low-density amorphous InGaZnO4 (5.53 g/cm³), Zn atom (bonded to 4 O; 3.58 Å from the defect) (the lower in coupling of 2 such) at interstitial H (charge +1; as a hydroxyl; nearest metals Ga at 2.3 Å, Zn at 2.6 Å, Zn at 2.9 Å, Zn at 3.6 Å and Zn at 3.6 Å)
functional: r2SCAN
remark: such values missed their lab check; a learned potential made the glass; includes a lasting rearrangement of the glass
C_Q(⁶⁷Zn): -17.3 MHz
quadrupole asymmetry parameter η: 0.41